According to r²SCAN, NaLiZnS2 (P3m1) has a formation energy of -1.26 eV/atom.
At the r²SCAN level, CaSiAs2 (I-42d) shows a formation energy of -0.70 eV/atom.
According to r2SCAN+rVV10, K2HgGeTe4 (I-42m) has a formation energy of -0.63 eV/atom.
At the r²SCAN level, Sc2ZrWO8 (I-4) shows a formation energy of -3.28 eV/atom.
According to r²SCAN, Zr5Bi (R32) has a formation energy of -0.13 eV/atom.
At the r²SCAN level, marcasite FeS2 (Pnnm) shows a formation energy of -0.52 eV/atom. In experiments on FeS2 (Pnnm), the formation enthalpy is -169.4 kJ/mol (marcasite, 298 K).
At the r²SCAN level, Pr2Cu2Ag (Cmmm) shows a formation energy of -0.21 eV/atom.
At the r2SCAN+rVV10 level, Ba4Si3Br2 (P21/c) shows a formation energy of -1.24 eV/atom.
At the r2SCAN+rVV10 level, Tl3OCl (P6_3/mmc) shows a formation energy of -0.86 eV/atom.
At the r²SCAN level, YAl (Pm-3m) shows a formation energy of -0.44 eV/atom.
At the r²SCAN level, Rb2PtAs2 (Cmcm) shows a formation energy of -0.62 eV/atom.
At the r²SCAN level, LaRh3PtB (P6/mmm) shows a formation energy of -0.71 eV/atom.
At the r²SCAN level, BaMg2S3 (Cmcm) shows a formation energy of -1.73 eV/atom.
At the r2SCAN+rVV10 level, Sr2MgTeO6 (C2/m) shows a formation energy of -2.63 eV/atom.
According to r²SCAN, MnRu3Si8 (P4/mmm) has a formation energy of -0.35 eV/atom.
At the r2SCAN+U level, Gd2W4O15 (P2_1/c) shows a formation energy of -2.64 eV/atom.
At the r²SCAN level, LiH3As2O7 (P-1) shows a formation energy of -1.33 eV/atom.
At the r²SCAN level, Sc2Ni2Sn (P4/mbm) shows a formation energy of -0.59 eV/atom.
According to r2SCANh, Cs2VF5 (P4/mmm) has a formation energy of -3.34 eV/atom.
According to r²SCAN, CaLaCoNbO6 (Pc) has a formation energy of -2.94 eV/atom.
According to r2SCAN+U, PbNiF6 (R-3) has a formation energy of -2.19 eV/atom.
According to r²SCAN, NiAs-type NiBi (P63/mmc) has a formation energy of 0.02 eV/atom. As measured, it has a formation enthalpy of -7.8 kJ/mol.
According to r²SCAN, TiPd2Al3 (P4/mmm) has a formation energy of -0.75 eV/atom.
At the r²SCAN level, Ba6ZrS8 (Fm-3m) shows a formation energy of -2.30 eV/atom.
At the r²SCAN level, RbCu4S3 (P4/mmm) shows a formation energy of -0.52 eV/atom.
According to r²SCAN, Ti3Bi (Cmcm) has a formation energy of -0.15 eV/atom.
According to r²SCAN, Mn3GeO6 (R3) has a formation energy of -1.98 eV/atom.
According to r²SCAN, MnCu4In (P63mc) has a formation energy of -0.06 eV/atom.
At the r2SCAN+rVV10 level, AgMg2InSe4 (Cm) shows a formation energy of -0.95 eV/atom.
At the r²SCAN level, Co3SnB (Pm-3m) shows a formation energy of 0.02 eV/atom.
According to r²SCAN, calcium ferrite-type CaAl2O4 (Pnma) has a formation energy of -3.29 eV/atom. In experiments on CaAl2O4 (P21/c), the formation enthalpy is -2327 kJ/mol (298 K).
According to r²SCAN, Mn2Ir4GaGe (R-3m) has a formation energy of -0.43 eV/atom.